DFT results

Ni2ScTe3 (space group P2_1/m) was studied in r2SCAN+rVV10, where its formation enthalpy equals -0.60 eV per atom. KAg2VCl6 (space group R3) was studied in r2SCAN+U+rVV10, where its effective mass of electrons equals 6.10 m0. Within DFT-r2SCAN, ScIrPtSn (space group F-43m) is found to have a Fermi-level density of states of 0.58 per eV per atom. Ba8AsP3Br4 (space group R-3m) was studied in r2SCAN+rVV10, where its barium 5p occupation number per atom equals 6.0, its centroid of the occupied Ba 5p PDOS (E_VBM = 0) equals -12.80 eV, its arsenic 4s occupation number per atom equals 1.8, its centroid of the occupied As 4s PDOS (E_VBM = 0) equals -8.23 eV, its arsenic 4p occupation number per atom equals 5.0 and its centroid of the occupied As 4p PDOS (E_VBM = 0) equals -0.31 eV. Pd2US4 (space group I4_1/a) was studied in DFT-r2SCAN, where its formation enthalpy equals -1.04 eV per atom. Within r2SCAN+rVV10, K2CdSb(SH)S3 (space group P-1) is found to have an EFG tensor eigenvalue V_zz for H of 2.19 ×10²¹ V/m², an EFG asymmetry (H) of 0.04, an abs(C_Q) for H of 0.151 MHz and a position of the highest-frequency peak in the hydrogen NQR spectrum of 0.115 MHz. Ba3S4I2 (space group C2/c) was studied in r2SCAN+rVV10, where its hole mass 18° off the bc-plane normal equals 0.87 m0, its hole effective mass at 18 degrees from the crystallographic c direction equals 9.3 m0 and its hole effective mass along the b axis equals 11 m0. Within r2SCAN+rVV10, Y8Pt3AsTe4 (space group R-3m) is found to have a volume of 26.8 Å³ per atom.